First-principles data

Task: estimate the r2SCAN result for Be₂(BO₃)Br (space group R3̄c, no. 167).
Answer: hole effective mass m_h* in the (001) plane 2.5 m_0 and c-axis hole mass m_h,c 3.8 m_0

Q: What does r2SCAN give for ZnTiSb(PO₄)₃ (space group R3c, no. 161)?
A: The hole effective mass m_h* in the (001) plane is 3.0 m_0 and the c-axis hole mass m_h,c is 5.2 m_0.

Task: estimate the r2SCAN+rVV10 result for Cs₄OBr₂ (space group I4/mmm, no. 139).
Answer: hole effective mass m_h* in the (001) plane 0.73 m_0

Task: estimate the r2SCAN+rVV10 result for AgVICl₆ (space group P1, no. 1).
Answer: m*_h (11° off [11̄1̄]) 1.9 m_0, m*_h (13° off [101]) 6.4 m_0 and m_h* (18° from b*) 18 m_0

Q: What does r2SCAN give for KSmHP₃O₁₀ (space group P1̄, no. 2)?
A: The valence-band hole effective mass at an angle of 9° to a is 4.4 m_0, the effective mass of holes at 15° to the ab-plane normal is 10 m_0 and the m_h* (9° from b*) is 16 m_0.

Q: What does r2SCAN give for RaGaSiH (space group P3m1, no. 156)?
A: The hole effective mass m_h* in the (001) plane is 0.51 m_0 and the c-axis hole mass m_h,c is 1.9 m_0.

Task: estimate the r2SCAN result for suanite (magnesium pyroborate).
Answer: valence-band hole effective mass at an angle of 11° to the reciprocal axis a* 12 m_0, hole effective mass at 11° from the c axis 21 m_0 and hole effective mass along [010] 34 m_0

Q: What does r2SCAN+rVV10 give for C₂₆H₂₂N₆ (space group P1̄, no. 2)?
A: The valence-band hole effective mass at an angle of 16° to a is 1.6 m_0, the hole effective mass at 18° from the b axis is 10 m_0 and the effective mass of holes at 4° to the ab-plane normal is 43 m_0.

Q: What does r2SCAN give for LiAgPuS₃ (space group P2₁/m, no. 11)?
A: The hole mass along the a-axis is 1.1 m_0, the hole effective mass along [010] is 2.6 m_0 and the out-of-plane hole effective mass (⊥ ab) is 28 m_0.

Task: estimate the r2SCAN result for MgH₂Se₂O₈ (space group P2₁/c, no. 14).
Answer: valence-band hole effective mass at an angle of 18° to a 3.1 m_0, hole effective mass along [010] 3.3 m_0 and effective mass of holes at 18° to the ab-plane normal 11 m_0

Task: estimate the r2SCAN+rVV10 result for rutile-type CaBr2 (space group P42/mnm).
Answer: hole effective mass m_h* in the (001) plane 1.6 m_0 and c-axis hole mass m_h,c 2.1 m_0

Q: What does r2SCAN give for LaCuSnSeS₂ (space group Cmcm, no. 63)?
A: The hole effective mass along [010] is 0.91 m_0, the hole mass along the a-axis is 1.1 m_0 and the c-axis hole mass m_h,c is 5.2 m_0.

Task: estimate the r2SCAN+rVV10 result for CsK2CaBr5 (space group Immm).
Answer: hole effective mass along [010] 0.68 m_0 and c-axis hole mass m_h,c 22 m_0

Q: What does r2SCAN+rVV10 give for Na₃LaY₂Te₆ (space group C2/m, no. 12)?
A: The hole mass along the a-axis is 0.52 m_0, the hole effective mass along [010] is 0.53 m_0 and the out-of-plane hole effective mass (⊥ ab) is 1.9 m_0.

Task: estimate the r2SCAN+U result for MgW₂O₆ (space group Pmn2₁, no. 31).
Answer: hole effective mass along [010] 1.3 m_0, c-axis hole mass m_h,c 2.2 m_0 and hole mass along the a-axis 3.2 m_0

Q: What does r2SCAN give for CdZnO₂ (space group Cm, no. 8)?
A: The hole effective mass along [010] is 0.62 m_0 and the m*_h (19° off [101]) is 2.5 m_0.